First-principles data

RhPd₃Zn₄ [Pmmm]; DFT (r2SCAN); Rh 4d partial density of states at the Fermi level per eV per Rh atom 0.20; Pd 4d partial density of states at the Fermi level per eV per Pd atom 0.093; Zn 3d partial density of states at the Fermi level per eV per Zn atom 0.006
In₂SnTeO₈ [Cmmm]; DFT (r2SCAN); elastic tensor component C44 62.8 GPa; elastic tensor component C55 103 GPa; elastic tensor component C66 31.1 GPa
LiAc₂SbO₆ [C2/m]; DFT (r2SCAN); EFG Vzz (Sb) -0.75 ×10²¹ V/m²; EFG asymmetry (Sb) 0.45; magnitude of CQ(Sb) 9.91 MHz; highest zero-field quadrupole resonance frequency of the Sb nuclei 2.87 MHz
YAu₂Ga₂ [P4/nmm]; DFT (r2SCAN); nearest-neighbour bond length d(Au–Ga) 2.46 Å; nearest-neighbour bond length d(Y–Ga) 3.26 Å
Y₈Ga₃Se₄S [R3̄m]; DFT (r2SCAN); EFG Vzz (Ga) 8.91 ×10²¹ V/m²; EFG asymmetry (Ga) 0.58; magnitude of CQ(Ga) 36.8 MHz; highest zero-field quadrupole resonance frequency of the Ga nuclei 19.4 MHz; EFG Vzz (S) 2.54 ×10²¹ V/m²; EFG asymmetry (S) 0.00
Y₂TiRh₂ [C2/c]; DFT (r2SCAN); mean atomic volume 21 A^3/atom
KBa₂P [R3m]; r²SCAN+rVV10; mean atomic volume 55 A^3/atom
RaMnO₂ [P3₁21]; DFT (r2SCAN); mean local plus induced spin moment per Mn atom 4.82 Bohr magnetons
TiNb₂C₂ [C2/c]; DFT (r2SCAN); average Bader volume per Ti atom 9.9 Å^3; average Bader volume per Nb atom 15.1 Å^3; average Bader volume per C atom 12.2 Å^3
Bi₂NiRuO₆ [P2₁/c]; r²SCAN+U; average Bader volume per Bi atom 16.8 Å^3; average Bader volume per Ni atom 9.0 Å^3; average Bader volume per Ru atom 10.7 Å^3; average Bader volume per O atom 11.6 Å^3
Au₄In₃Ga₄ [Immm]; DFT (r2SCAN); calculated Eg^SOC 0.00 eV
Ta₂As [Pnnm]; DFT (r2SCAN) (remark: metallic, and in good metals electrons carry most of the heat); bulk-to-shear modulus ratio 2.09; compressional wave velocity 4.90 km/s; shear wave velocity 2.65 km/s; Debye sound velocity vD 2.96 km/s; Debye temperature θD 343 K; minimum lattice thermal conductivity 0.86 W m-1 K-1